First-principles data

Within r²SCAN+rVV10, the reaction OH* + CF3C2H4SH → C3H4F3S* + H2O on amorphous Al2O3 with 7.2 OH/nm² (1.11 nm² of surface per supercell) (remark: one patch of a glass that a learned potential made; the slab has a lower form) is found to have a Bader charge on the reacting Al atom in the transition state of 2.58 e, a Bader charge on the reacting O atom in the transition state of -1.32 e, a Bader charge on the reacting S atom in the transition state of -0.68 e and a Bader charge on the reacting H atom in the transition state of 0.60 e.
Within r²SCAN+rVV10, the reaction CH3(g) + H* → CH4(g) (abstraction by a radical) at a surface Al atom on AlN(0001) with adsorbed H (H on 3 of every 4 surface atoms, 1.00 nm² slab cell) is found to have a Bader charge on the reacting Al atom in the transition state of 2.43 e, a Bader charge on the reacting H atom in the transition state of -0.45 e and a Bader charge on the reacting C atom in the transition state of -0.55 e.